DFT results

According to r²SCAN, monoclinic La2OTe2 in C2/m has a shear modulus of 19 GPa and a Young's modulus of 49 GPa.
At the r²SCAN level, WFeSi in Ama2 shows a net moment of 0.00 μB/atom.
According to r²SCAN, the (111) orthorhombic Pt2Sb surface in Pnma has a work function of 4.58 eV.
According to r²SCAN, triclinic AuHf7O16 in P1 has an energy of formation of -3.25 eV/atom.
According to r²SCAN, Mg2Zn2Te3Se in P-4m2 has a bulk modulus of 46 GPa.
According to r²SCAN, SmThGe2 in Cmcm has a volume of 26.4 Å³/atom.
According to r²SCAN, orthorhombic CdInO(BO3) in Pnma has a volume of 11.9 Å³/atom.
At the r²SCAN+rVV10 level, trigonal InSb4Te7 in P-3m1 shows a density of 6.43 g/cm³, an energy above competing phases of 19 meV/atom, a cohesive energy of 2.78 eV/atom and a states at Fermi level of 0.26 per eV per atom.